Calculations on (001)-oriented polar orthorhombic Hf0.5Zr0.5O2 (space group Pca2_1) between short-circuited nitrogen-terminated TiN(111) electrodes (8 cation planes thick, ordered alloy, rock-salt TiN strained to fit the film, abrupt single-domain model, polarization counted from cubic fluorite, with 1/2 O added and 1/2 H added for each outermost cation at its top interface, polarized toward the top interface, at the interface that the polarization points away from) with r²SCAN+rVV10 (remark: not checked against measurements; an electrode reconstructed) yield an areal density of O(film)–Ti(electrode) contacts of 8.8 per nm², a d_min(O_film–Ti_electrode) of 1.96 Å, a ⟨d⟩ of O(film)–Ti(electrode) contacts of 2.11 Å, an areal density of Hf(film)–Ti(electrode) contacts of 5.0 per nm², a d_min(Hf_film–Ti_electrode) of 3.13 Å and a ⟨d⟩ of Hf(film)–Ti(electrode) contacts of 3.51 Å.